Calculations on the (331) surface plane of Zn₃BeS₄ (No. 215) with r2SCAN yield an E_surf of 0.77 J/m². With r2SCAN, we obtain for the (130) surface plane of Li₃MgGeP₃ (No. 20) an E_surf of 0.53 J/m².